First-principles data

ZrNi2Pt in Cmcm by DFT (r2SCAN) => reflectance (λ = 450 nm) 59 %, reflectance (λ = 550 nm) 60 %, reflectance (λ = 633 nm) 60 %, reflectance (λ = 650 nm) 60 %